When a hydrogen interstitial (H(i)) in In4Sn3O12 in P1 is calculated with HSE06, the (+/0) defect level above the top of the valence band is 2.75 eV and the (+/0) defect level below the bottom of the conduction band is 0.00 eV.
We ran PBE0 on the complex formed by a sulfur-on-oxygen substitution and a sodium-on-zinc substitution (S(O)–Na(Zn)) in B4 zinc(II) oxide and found that its (3+/+) defect level above the top of the valence band is 1.16 eV and its (+/-) defect level above the top of the valence band is 1.29 eV.
We ran r2SCAN on a Sc3S2(01-12) slab in R-3m (Sc-terminated, with S, Sc and S beneath) and found that its specific surface energy is 1.10 J/m2.
When the complex formed by a tin monovacancy and a niobium-on-tin substitution (V(Sn)–Nb(Sn)) in rutile stannic oxide is calculated with PBE0 (remark: Nb_Sn–v_Sn can rearrange into a lower defect), the (2-/3-) defect level above the top of the valence band is 2.59 eV.